Calculated properties

Q: What does r2SCAN give for interstitial Ne in NiZnSb (space group F-43m)?
A: The binding energy of one added Ne atom is -2.76 eV, the volume that one added Ne atom takes up is 12.3 Å³ and the change of the cell's net moment with one Ne atom added is 0.00 μB.